{"formula": "reduced-density amorphous InGaZnO4 (ρ = 5.24 g cm⁻³)", "case": "O atom (bonded to 1 In and 2 Ga; 3.98 Å from the defect) at interstitial H (charge +1; as a hydroxyl; nearest metals Ga at 2.4 Å, In at 2.6 Å, Zn at 2.7 Å, Ga at 2.9 Å and Zn at 3.4 Å)", "xc": "r2SCAN meta-GGA", "remark": "not checked against measurements; a learned potential made the glass; without the cell's charged background, about 0.2 eV higher per unit of positive charge; with the core hole its sign may differ", "O 1s binding energy shift in the initial-state approximation, relative to the O mean in the pristine film [eV]": 0.25, "ΔEB(O 1s, initial state) with respect to the same site in the defect-free cell [eV]": 0.05}
{"formula": "bare Mo(110) surface", "case": "band of the Zn-C stretch of CH2 bonded to C and Zn (one mode per cell) at the reacting site after the step ZnEt2 → ZnEt* + Et*, supercell cross-section 1.1 nm²", "xc": "r2SCAN+rVV10", "remark": "not checked against measurements; the product may have lower forms", "infrared band strength per cell for out-of-plane polarisation [km/mol]": 6.4}
{"formula": "beta-gallium sesquioxide", "case": "N–Zn complex (N_{O}–Zn_{Ga}), lowest-energy configuration for each charge state", "xc": "HSE06 hybrid DFT", "remark": "the pair may not be bound; its two charges lie on unlike sites or axes; not checked against measurements", "E(−/2−) - E_VBM [eV]": 3.12, "dε(-1/-2)/dP, referenced to the VBM [meV/GPa]": 19, "∂(E_CBM − ε(-1/-2))/∂P [meV/GPa]": 28}
{"formula": "surface reaction N2O(ads) → N2(ads) + O(ads) on Cp-covered Rh(111) (1.9 Cp nm⁻²)", "case": "cell cross-section 1.57 nm^2", "xc": "harmonic transition-state theory on rev-vdW-DF2", "remark": "this method missed its lab check on clean surfaces' barriers", "base-10 logarithm of the forward reaction rate constant in s⁻¹ at 200 °C": 12.5, "base-10 logarithm of the forward reaction rate constant in s⁻¹ at 300 °C": 12.6, "base-10 logarithm of the forward reaction rate constant in s⁻¹ at 400 °C": 12.7, "lg(k_rev/s⁻¹) at 300 °C, site-normalised, unit coverages": -8.5, "log10 of the probability of reaction per impinging gas molecule at 300 °C, provided the layer does not block it": 0.0}
{"formula": "α-aluminum(III) oxide", "case": "Co replacing Al, charge -1, spin 3/2, about C3 symmetry, nucleus: O with 3 Al at 1.81 to 1.93 Å and 1 Co at 2.14 Å, 2.14 Å from the atom with the most spin, mean of 3 alike", "xc": "DD-PBE0 on HSE06 geometries", "isotropic hyperfine interaction with the oxygen-17 nucleus [MHz]": -11.6, "anisotropic part b of the ¹⁷O hyperfine interaction (A∥ = a_iso + 2b) [MHz]": -2.76, "eQV_zz/h at the ¹⁷O nucleus [MHz]": 2.45, "spin density integrated over the atom's Voronoi cell [electrons]": 0.038}
{"formula": "a-Hf2Si2O5N2", "case": "reaction Hf-O + HCl → Hf-Cl + H-O of one molecule with one Hf-O bond, product state, one 1.96 Å Hf–O bond chosen for a low-energy product, attacked Hf bonded to 6 O, leaving O bonded to 2 Hf at 147° to the reacting bond", "xc": "r2SCAN+rVV10", "remark": "a learned potential made the glass; other bonds change too; the molecule splits at another bond first; the attacked bond doesn't fully break", "QTAIM charge of the attacked Hf center [e]": 2.64, "net Bader charge on the departing O [e]": -1.32, "Bader charge q of the Cl from the incoming molecule [e]": -0.67, "q_Bader(transferred H) [e]": 0.65}
{"formula": "2H-WS2 (P63/mmc) doped on the S site to I/(I + S) = 6.25% (2.3×10²¹ cm⁻³)", "case": "layered crystal in bulk form, neutral dopant superlattice, r2SCAN+rVV10 cell parameters of the undoped host, SOC excluded", "xc": "r2SCAN on r2SCAN+rVV10 geometries", "remark": "not checked against measurements", "Fermi energy measured from the bottom of the conduction band for rigid filling of the undoped host bands with as many electrons [eV]": 0.272, "rigid-band density of states at the Fermi level of the undoped host at the same electron concentration [per eV per cm³]": 1.6e+22}
{"formula": "cubic diindium trioxide", "case": "Au replacing In, charge +1, spin 1/2, on the In site with 6 O at a mean 2.18 Å, about Ci symmetry, nucleus: In with 6 O at 2.13 to 2.23 Å, 3.87 Å from the atom with the most spin, mean of 2 alike", "xc": "r2SCAN on HSE06 geometries", "remark": "this charge is never the stable one; rough, as it's sensitive to the k-mesh; the isotropic part lacks core polarization", "Fermi contact hyperfine parameter a of ¹¹⁵In [MHz]": -21.9, "axial component of the ¹¹⁵In hyperfine tensor, (A∥ − a_iso)/2 [MHz]": 2.67}
{"formula": "Mg-substituted wurtzite BeO (41.7% cation-site substitution)", "case": "zero stress, single Be28Mg20O48 SQS, homogeneous polarization switching via the nonpolar h-BN-like phase", "xc": "DFT (PBEsol)", "remark": "the same calculation in r2SCAN+rVV10 missed its lab check; real films switch at far lower fields", "intrinsic coercive field for forward switching, from the steepest slope of the energy path [MV/cm]": 31.5, "intrinsic switching field from the maximum slope of the energy path, backward [MV/cm]": 37.8}
{"formula": "amorphous GeS2", "case": "reaction Ge-S + NH3 → Ge-NH2 + H-S of one molecule with one Ge-S bond, at one 2.14 Å bond picked for a low transition state, with the attacked Ge bonded to 3 S, and the leaving S to 2 Ge at an angle of 100° to the bond, in the product", "xc": "r2SCAN+rVV10", "remark": "a learned potential made the glass; the attacked bond doesn't fully break", "QTAIM charge of the attacked Ge center [e]": 1.59, "net Bader charge on the departing S [e]": -0.36, "Bader charge q of the N from the incoming molecule [e]": -1.33, "q_Bader(transferred H) [e]": 0.08}
{"formula": "SnF4 surface with (001) orientation", "case": "reaction Sn(OH)3* + F* → Sn vacancy + SnF(OH)3(g) at a top Sn atom (originally bonded to 6 F), 1.65 nm^2 surface supercell", "xc": "ωB97M-V//r2SCAN+rVV10", "remark": "not checked against measurements", "energy change on desorption of the etch product [eV]": 5.20}
{"formula": "reaction [Ga(C5H7O2)(H2O)4]²⁺ + C5H7O2⁻ ⇌ [Ga(C5H7O2)2(H2O)2]⁺ + 2 H2O in aqueous solution", "case": "ligand, in any protonation state: acetylacetonate", "xc": "ωB97M-V/C-PCM//B3LYP-D4 with no outer waters", "remark": "the same calculation in ωB97M-V/SMD missed its lab check", "log₁₀ K_bind (25 °C)": 27.8}